Calculated properties

- antifluorite Na2Se (Fm-3m): evGW0@r²SCAN calculated VBM–CBM gap 4.0 eV
- Zn3Te2O (Cmc21): PET-MAD-S 1.6 (machine-learned potential) polycrystalline shear modulus in the Voigt-Reuss-Hill approximation 31.32 GPa, Young's modulus (Voigt–Reuss–Hill average) 81.78 GPa, largest normal-mode wavenumber at the simulation cell's Brillouin-zone center 442.6 cm^-1, E_mix (ref. ZnO and ZnTe, both P63mc) 128.4 meV per atom, polycrystalline Poisson's ratio ν (Hill average) 0.306, longitudinal wave velocity of the polycrystalline aggregate 4.297 km/s
- Cd2HgSeTe2 (Imm2): revTPSS (remark: doubtful: the gap is so narrow that the bands may be inverted) electron effective mass m* 0.03 m0
- cubic Ti3Sn (Pm-3m): GGA-PBEsol calculated VBM–CBM gap 0.0 eV